formula & space group & method & bulk modulus [GPa] \\
\hline
rhombohedral Ga3Rh4Si & R3 & DFT-r2SCAN & 193 \\
Sc2Au2Sn & P4/mbm & r²SCAN+rVV10 & 110 \\